Calculated properties

Q: What does transition-state theory on optB88-vdW//r²SCAN+rVV10 give for the reaction RuCp2 → C10H9Ru* + H* (by C-H scission; RuCp2 = bis(cyclopentadienyl)ruthenium) at a full inhibitor layer of butanethiol (bound by BuSH → C4H9S* + ½ H2; 5.7 per nm²), less one molecule per cell, on bare Ru(0001) (1.57 nm² cell, gas at 10 Pa) (remark: not checked against measurements; an unconfirmed saddle; assumes that the H is carried off; with estimated vibrations)?
A: The log10 of the site-normalized net reaction rate in s⁻¹ at 150 °C, with competing channels neglected is -7.0, the log10 of the site-normalized net reaction rate in s⁻¹ at 250 °C, with competing channels neglected is -5.7 and the log10 of the site-normalized net reaction rate in s⁻¹ at 350 °C, with competing channels neglected is -4.8.

Q: What does transition-state theory on HSE06-D3(BJ)//r²SCAN+rVV10 give for the reaction O-H* + MoO2Cl2 → O-MoO2Cl* + HCl at a full inhibitor layer of bis(dimethylamino)dimethylsilane (bound by SiMe2(NMe2)2 + H* → SiC4H12N* + C2H7N; 2.0 per nm²), less one molecule per cell, on β-Si3N4(0001) with 6.0 OH/nm² and 6.0 NH/nm² (1.50 nm² supercell, gas pressure 10 Pa) (remark: not checked against measurements; the slab has a lower form; with estimated vibrations)?
A: The log10 of the site-normalized net reaction rate in s⁻¹ at 250 °C, with competing channels neglected is 0.4, the log10 of the site-normalized net reaction rate in s⁻¹ at 400 °C, with competing channels neglected is 0.3 and the log10 of the site-normalized net reaction rate in s⁻¹ at 550 °C, with competing channels neglected is 0.3.

Q: What does transition-state theory on rev-vdW-DF2//r²SCAN+rVV10 give for the reaction O-H* + HfCp(NMe2)3 → O-Hf(C5H5)(NMe2)2* + HNMe2 (HfCp(NMe2)3 = (cyclopentadienyl)tris(dimethylamido)hafnium) at a full inhibitor layer of butyltrihydroxysilane (bound by Si(nBu)(OH)3 + H* → SiC4H11O2* + H2O; 2.8 per nm²), less one molecule per cell, on a-SiO2 with an OH site density of 4.1 sites/nm² (1.45 nm² supercell, gas pressure 10 Pa) (remark: not checked against measurements; one patch of a glass that a learned potential made; the slab has a lower form; with estimated vibrations)?
A: The log10 of the site-normalized net reaction rate in s⁻¹ at 150 °C, with competing channels neglected is 3.9, the log10 of the site-normalized net reaction rate in s⁻¹ at 250 °C, with competing channels neglected is 2.5 and the log10 of the site-normalized net reaction rate in s⁻¹ at 350 °C, with competing channels neglected is 1.2.

Q: What does transition-state theory on HSE06-D3(BJ)//r²SCAN+rVV10 give for the reaction Hf(NMe2)4 → HfC8H24N4(H)* (in which the surface's O-H bond parts, with what it took from the surface in brackets; Hf(NMe2)4 = tetrakis(dimethylamido)hafnium) at a full inhibitor layer of trimethoxy(phenyl)silane (bound by SiPh(OMe)3 + H* → SiC8H11O2* + CH4O; 2.5 per nm²), less one molecule per cell, on amorphous HfO2 with 6.7 OH per nm² (1.19 nm² cell, gas at 10 Pa) (remark: not checked against measurements; a product has no bond to the surface, and might desorb; one patch of a glass that a learned potential made; the product can fall back, so it assumes a further step that takes 1 s; the reference layer relaxed to a lower form; with estimated vibrations)?
A: The log10 of the site-normalized net reaction rate in s⁻¹ at 150 °C, with competing channels neglected is -17.4, the log10 of the site-normalized net reaction rate in s⁻¹ at 250 °C, with competing channels neglected is -18.0 and the log10 of the site-normalized net reaction rate in s⁻¹ at 350 °C, with competing channels neglected is -18.5.

Q: What does transition-state theory on rev-vdW-DF2//r²SCAN+rVV10 give for the reaction [C4H7O]* + Ru(EtCp)(dmpd) → dmpd* + [C4H7O]Ru(EtCp)* (Ru(EtCp)(dmpd) = (2,4-dimethylpentadienyl)(ethylcyclopentadienyl)ruthenium) at a full inhibitor layer of butanal (bound by butanal → C4H7O* + ½ H2; 5.6 per nm²) on bare TiN(100) slab (1.78 nm² supercell, gas pressure 10 Pa) (remark: not checked against measurements; from a constrained structure, not a true saddle; the final products' energy is unknown; with estimated vibrations)?
A: The log10 of the site-normalized net reaction rate in s⁻¹ at 150 °C, with competing channels neglected is -72.8, the log10 of the site-normalized net reaction rate in s⁻¹ at 250 °C, with competing channels neglected is -59.2 and the log10 of the site-normalized net reaction rate in s⁻¹ at 350 °C, with competing channels neglected is -49.9.

Q: What does transition-state theory on r²SCAN+rVV10 give for the reaction Mo(NMe2)4 → Mo(NMe2)3* + NMe2* (with one of the surface's OH pulled off it and onto the Mo in the product's settled form, so that the unit has no bond to the surface; Mo(NMe2)4 = tetrakis(dimethylamido)molybdenum) on amorphous Al2O3 with 7.2 OH per nm² (1.11 nm² cell, gas at 10 Pa) (remark: this method missed its lab check on sticking probabilities; a higher saddle may lie on the way; a lower, reacted state exists; a product has no bond to the surface, and might desorb; a structure isn't fully relaxed; crowded by its periodic images; one patch of a glass that a learned potential made; other bonds change too; the product can fall back, so it assumes a further step that takes 1 s; the slab has a lower form; with estimated vibrations)?
A: The log10 of the site-normalized net reaction rate in s⁻¹ at 150 °C, with competing channels neglected is -10.9, the log10 of the site-normalized net reaction rate in s⁻¹ at 250 °C, with competing channels neglected is -12.3, the log10 of the site-normalized net reaction rate in s⁻¹ at 350 °C, with competing channels neglected is -13.3 and the log10 of the site-normalized net reaction rate in s⁻¹ at 450 °C, with competing channels neglected is -14.0.

Task: estimate the transition-state theory on optB88-vdW//r²SCAN+rVV10 result for the reaction aniline → NHPh* + H* (by N-H scission, on the surface's metal atoms) on (2×1) oxygen-covered W(110) surface (½ ML in threefold sites) (1.13 nm² supercell, gas pressure 10 Pa) (remark: r2SCAN+rVV10 missed its lab check on sticking probabilities; assumes that the H is carried off; with estimated vibrations).
Answer: log10 of the site-normalized net reaction rate in s⁻¹ at 150 °C, with competing channels neglected 0.6, log10 of the site-normalized net reaction rate in s⁻¹ at 250 °C, with competing channels neglected 0.8, log10 of the site-normalized net reaction rate in s⁻¹ at 350 °C, with competing channels neglected 0.5 and log10 of the site-normalized net reaction rate in s⁻¹ at 450 °C, with competing channels neglected 0.3